Compound & Space group & Case & Functional & Remark & Result \\
\hline
TiSi5C6 & R3 & - & GFN1-xTB (tight binding) & - & lowest optical phonon at the zone centre (negative if imaginary) 187.5 cm⁻¹ \\
Sc2GaN3 & P-3m1 & +1% biaxial strain in the (0001) plane & WC & - & calculated smallest direct gap 1.961 eV \\
Fe5Pt & Cmmm & - & HSE06 & - & volume 13.1 Å³ per atom \\
Fe1 Ru1 Sn1 Zr1 & F-43m, No. 216 & - & HLE17 & doubtful: the gap is so narrow that the bands may be crossed or inverted & calculated band gap 0.02 eV \\
HfTiIr2 & Imma & - & r2SCAN & - & volume 16.1 Å³ per atom \\
Ba4SeTe3 & Cmmm & -1.6% biaxial strain in the (001) plane & HSE06 & - & calculated smallest direct gap 2.343 eV \\
Br6 Pb1 Sr1 Tl2 & R3, No. 146 & - & r2SCAN & - & lattice constant a 8.141 Å; lattice constant c 20.39 Å; density 5.036 g/cm³; mean distance to the nearest neighbour 3.093 Å \\
O1 S1 Sb1 & I4/mmm, No. 139 & under uniaxial strain of -1% in the [110] direction & LDA & - & density of states within about 0.2 eV of the Fermi level 0.102 states/eV per atom \\